Simulation summary

r2SCAN meta-GGA run on Al at the [1-10] Σ19 (116) symmetric tilt grain boundary in bcc Mo, solute concentration at the boundary of 1 atom/0.61 nm² (remark: this method missed its lab check) finished: segregation energy from a substitutional site in bulk Mo (negative if bound) (most stable site) = -0.67 eV